Calculated properties

FrLi2As [Pmmn] / PET-MAD-S 1.6 (machine-learned potential) / lowest optical phonon frequency at Γ (imaginary shown as negative): 25.90 cm^-1
Li₂BaCd₂Ge₂ [R3̄m] / PET-MAD-S 1.6 (machine-learned potential) / lowest optical phonon frequency at Γ (imaginary shown as negative): 57.50 cm^-1
W2S3Te [C2/m] / PET-OMAD-S+D3(BJ) (machine-learned potential) / lowest optical phonon frequency at Γ (imaginary shown as negative): 22.11 cm^-1
Sc₈InS₄ [I4/m] / DFT (PBEsol) / lowest optical phonon frequency at Γ (imaginary shown as negative): 60.73 cm^-1
Cu₄Zn₅ [I4/mmm] / SevenNet-l3i5 (machine-learned potential) (remark: doubtful: it relaxed to a cell whose proportions differ from the given one's by over 8%) / lowest optical phonon frequency at Γ (imaginary shown as negative): 99.47 cm^-1
InGa₄NAs₄ [Cm] / PET-OMAD-S (machine-learned potential) / lowest optical phonon frequency at Γ (imaginary shown as negative): 47.67 cm^-1
Hg₃SSe₂ [Cmc2₁] / Stillinger-Weber (force field) / lowest optical phonon frequency at Γ (imaginary shown as negative): 48.13 cm^-1
FrLiPo [P4/nmm] / PET-MAD-S 1.6 (machine-learned potential) / lowest optical phonon frequency at Γ (imaginary shown as negative): 31.14 cm^-1
SrLaCuTe₃ [P2₁/m] / PET-OMat-S (machine-learned potential) / lowest optical phonon frequency at Γ (imaginary shown as negative): 22.08 cm^-1
VRh₅ [Cmmm] / DFT (PBEsol) / lowest optical phonon frequency at Γ (imaginary shown as negative): 146.1 cm^-1
Rh₃PtAl₄ [P4/mmm] / DFT (PBEsol) / lowest optical phonon frequency at Γ (imaginary shown as negative): 61.86 cm^-1
Ti₄InSnC₂ [P6̄m2] / PET-MAD-S 1.6 (machine-learned potential) / lowest optical phonon frequency at Γ (imaginary shown as negative): 64.48 cm^-1
In₃SeF₇ [P3m1] / PET-MAD-S 1.6+D3(BJ) (machine-learned potential) / lowest optical phonon frequency at Γ (imaginary shown as negative): 51.25 cm^-1
Pt2Au3Ag2 [C2/m] / DFT (PBEsol) / lowest optical phonon frequency at Γ (imaginary shown as negative): 57.33 cm^-1
TaNb₂W₂Mo [Amm2] / DFT (PBEsol) / lowest optical phonon frequency at Γ (imaginary shown as negative): 117.0 cm^-1
Ag₂MnCr₂S₆ [C2/m] / PET-OMat-S (machine-learned potential) / lowest optical phonon frequency at Γ (imaginary shown as negative): 42.71 cm^-1